First-principles data

At the rev-vdW-DF2 level, Rh(111) with subsurface interstitial Cl (1.8 Cl atoms/nm², most stable site 2.15 to 4.3 Å deep) (remark: metastable, as a structure with a displaced host atom lies over 1 eV lower) shows a Cl z-coordinate relative to the top atoms of the clean slab (positive towards vacuum) of -3.12 Å, a shortest Cl–Rh distance of 2.17 Å and a Bader charge on Cl of -0.34 e.